| Formula | Space group | Case | Method | Mean initial-state estimate of the C 1s binding energy [eV] | Range of the initial-state estimates of C 1s over the sites [eV] |
|---|---|---|---|---|---|
| tetragonal Sc3C4 | P4/mnc | element: C | r2SCAN, initial state alone | 283.41 | 3.24 |